Formula  Symmetry  Functional  Result
ordered In0.5Al0.5Se  I4/mcm, #140  hybrid DFT (HSE06)  computed band gap 0.19 eV
Ba3Os4P6Re2  I4/mmm, #139  DFT (r2SCAN)  net moment 0.00 μB per atom
AcGePd  P6_3/mmc, #194  DFT (r2SCAN)  energy of formation -0.97 eV per atom
ThPd2Al3  P6/mmm  r2SCAN+rVV10  volume 18.0 Å³ per atom